Calculated properties

| crystal | symmetry | theory | remark | result | lab value |
|---|---|---|---|---|---|
| monoclinic Al4 Co1 Ni1 Pt4 Ti2 | Cm, monoclinic | DFT (r2SCAN) | - | crystallographic density Dx 10.85 g/cc; mean nearest-neighbour distance 2.562 Å; a 7.732 Å; cell length b 7.844 Å; unit-cell parameter c 5.888 Å; conventional unit cell angle β 109.1 degrees | - |
| ZrOS | P63mc | r²SCAN+D3(BJ) | - | crystallographic density Dx 4.841 g/cc; mean nearest-neighbour distance 2.281 Å; average distance from S to its 16 nearest neighbors 3.119 Å | ZrOS (cubic, P213): density = 4.87 g/cm³ |
| tetragonal B4 Fe4 Pd1 Pt1 | P4/m, tetragonal | DFT (r2SCAN) | - | crystallographic density Dx 9.561 g/cc; mean nearest-neighbour distance 2.058 Å; a 5.612 Å; unit-cell parameter c 3.132 Å; average distance from Pd to its 4 nearest neighbors 2.276 Å; average distance from Pt to its 4 nearest neighbors 2.256 Å | - |
| monoclinic Ge1 S4 Sc6 Sn1 | C2/m, monoclinic | DFT (r2SCAN) | - | crystallographic density Dx 4.192 g/cc; mean nearest-neighbour distance 2.643 Å; a 20.10 Å; cell length b 3.731 Å; unit-cell parameter c 6.576 Å; conventional unit cell angle β 108.8 degrees | - |
| orthorhombic Ca1 N1 O2 Ta1 | Pmc21, orthorhombic | DFT (r2SCAN) | - | crystallographic density Dx 7.014 g/cc; mean nearest-neighbour distance 2.027 Å; a 3.930 Å; cell length b 5.631 Å; unit-cell parameter c 5.714 Å; average distance from Ca to its 12 nearest neighbors 2.842 Å | - |
| monoclinic Al6 Cu1 Fe6 Mn3 | C2, monoclinic | DFT (PBEsol) | doubtful | crystallographic density Dx 6.677 g/cc; mean nearest-neighbour distance 2.366 Å; a 4.884 Å; cell length b 16.05 Å; unit-cell parameter c 4.884 Å; conventional unit cell angle β 109.5 degrees | - |
| Ir2ZnGa | Cmmm | DFT (r2SCAN) | - | crystallographic density Dx 15.83 g/cc; mean nearest-neighbour distance 2.599 Å; average distance from Ga to its 8 nearest neighbors 2.592 Å | - |
| monoclinic Hf3 Ir6 Sc4 Ti1 | Cm, monoclinic | DFT (r2SCAN) | - | crystallographic density Dx 12.21 g/cc; mean nearest-neighbour distance 2.727 Å; a 15.12 Å; cell length b 4.497 Å; unit-cell parameter c 7.784 Å; conventional unit cell angle β 99.89 degrees | - |
| monoclinic Pd1 Pt2 Se2 Te4 | Cm, monoclinic | r²SCAN+D3(BJ) | - | crystallographic density Dx 9.269 g/cc; mean nearest-neighbour distance 2.622 Å; a 6.839 Å; cell length b 11.86 Å; unit-cell parameter c 5.147 Å; conventional unit cell angle β 90.08 degrees | - |
| orthorhombic Ba3 Se1 Sr1 Te3 | Amm2, orthorhombic | DFT (r2SCAN) | - | crystallographic density Dx 4.905 g/cc; mean nearest-neighbour distance 3.373 Å; a 4.869 Å; cell length b 13.72 Å; unit-cell parameter c 9.747 Å; average distance from Ba to its 6 nearest neighbors 3.459 Å | - |
| orthorhombic O3 S5 Sc4 Sr2 | Amm2, orthorhombic | DFT (r2SCAN) | - | crystallographic density Dx 3.634 g/cc; mean nearest-neighbour distance 2.337 Å; a 12.06 Å; cell length b 3.560 Å; unit-cell parameter c 11.98 Å; average distance from O to its 2 nearest neighbors 2.119 Å | - |
| triclinic Br2 Cl4 Ir1 Li2 | P-1, triclinic | r²SCAN+D3(BJ) | - | crystallographic density Dx 4.368 g/cc; mean nearest-neighbour distance 2.393 Å; a 6.196 Å; cell length b 6.283 Å; unit-cell parameter c 6.676 Å; average distance from Cl to its 3 nearest neighbors 2.436 Å | - |
| orthorhombic Ca1 Ge4 Mg1 O10 | Pmc21, orthorhombic | DFT (r2SCAN) | - | crystallographic density Dx 5.085 g/cc; mean nearest-neighbour distance 1.888 Å; a 5.676 Å; cell length b 7.334 Å; unit-cell parameter c 8.078 Å; average distance from Ca to its 8 nearest neighbors 2.415 Å | - |
| rhombohedral PbZrO3 | R3c, rhombohedral | hybrid DFT (HSE06) | - | crystallographic density Dx 7.878 g/cc; a 5.881 Å; unit-cell parameter c 14.63 Å; average distance from Zr to its 6 nearest neighbors 2.108 Å | PbZrO3 (Pbam): density = 8.3 g/cm³ |
| orthorhombic Ca1 La1 Mg1 Pt2 | F222, orthorhombic | DFT (r2SCAN) | - | crystallographic density Dx 8.424 g/cc; mean nearest-neighbour distance 2.872 Å; average distance from Mg to its 8 nearest neighbors 2.926 Å; average distance from Ca to its 8 nearest neighbors 2.926 Å | - |
| Ti4Cu3 | P6/mmm | DFT (r2SCAN) | - | crystallographic density Dx 6.290 g/cc; mean nearest-neighbour distance 2.519 Å; a 4.886 Å; unit-cell parameter c 4.878 Å; average distance from Ti to its 14 nearest neighbors 2.870 Å | - |
| orthorhombic Hf1 Rh3 Ta2 Zn6 | Cmm2, orthorhombic | DFT (r2SCAN) | - | crystallographic density Dx 11.41 g/cc; mean nearest-neighbour distance 2.618 Å; a 4.260 Å; cell length b 12.84 Å; unit-cell parameter c 6.606 Å; average distance from Ta to its 14 nearest neighbors 2.914 Å | - |
| tetragonal In3 Rb1 | I-4m2, tetragonal | DFT (PBEsol) | - | crystallographic density Dx 5.216 g/cc; mean nearest-neighbour distance 3.130 Å; a 7.048 Å; unit-cell parameter c 16.53 Å; average distance from Rb to its 16 nearest neighbors 4.123 Å | - |
| monoclinic Cr2 S2 Se4 W1 | Cm, monoclinic | rVV10 | - | crystallographic density Dx 6.240 g/cc; mean nearest-neighbour distance 2.449 Å; average distance from W to its 6 nearest neighbors 2.445 Å | - |
| monoclinic Al1 Pd2 S3 | Cm, monoclinic | DFT (r2SCAN) | - | crystallographic density Dx 4.852 g/cc; mean nearest-neighbour distance 2.259 Å; a 6.450 Å; cell length b 11.33 Å; unit-cell parameter c 6.637 Å; conventional unit cell angle β 108.5 degrees | - |
| monoclinic Ba1 Ca3 Sb4 Sn2 | C2, monoclinic | DFT (PBEsol) | - | crystallographic density Dx 5.412 g/cc; mean nearest-neighbour distance 3.153 Å; a 8.593 Å; cell length b 9.259 Å; unit-cell parameter c 8.565 Å; conventional unit cell angle β 117.8 degrees | - |
| orthorhombic B1 Co1 Fe1 | Ima2, orthorhombic | DFT (r2SCAN) | - | crystallographic density Dx 7.851 g/cc; mean nearest-neighbour distance 2.127 Å; a 4.169 Å; cell length b 5.049 Å; unit-cell parameter c 5.047 Å; average distance from Fe to its 15 nearest neighbors 2.477 Å | - |
| cubic Ca4 F1 H7 | P-43m, cubic | hybrid DFT (HSE06) | - | crystallographic density Dx 1.929 g/cc; mean nearest-neighbour distance 2.351 Å; a 5.434 Å; average distance from F to its 4 nearest neighbors 2.348 Å; average distance from H to its 4 nearest neighbors 2.354 Å | - |
| orthorhombic Hf3 Mo2 Si4 Zr1 | Amm2, orthorhombic | DFT (r2SCAN) | - | crystallographic density Dx 9.242 g/cc; mean nearest-neighbour distance 2.544 Å; a 3.760 Å; cell length b 9.426 Å; unit-cell parameter c 9.439 Å; average distance from Hf to its 6 nearest neighbors 2.730 Å | - |